Simulation summary

[r2SCAN+rVV10] AsGaIn≡As• near Al2O3 on As-terminated In0.5Ga0.5As(001), 1.4 Å into the In0.5Ga0.5As from interface 2, the lower As-terminated (001) face of In0.5Ga0.5As against Al2O3, total charge 0, reaction: As-H + H2O → As-OH + H2 (remark: one path at one site in one model; an end point may not be fully relaxed; may include a change elsewhere in the stack; the path dips below its start; not checked against measurements): relative energy of the initial configuration (zero: neutral passivated defect alone + gaseous H2O) = -0.95 eV